Simulation summary

InAlPAs [P3m1], Ge substituting for P, 1 in 9
functional: DFT (PBEsol)
remark: doubtful: it includes the strain energy of another functional's geometry
substitution energy: 1.36 eV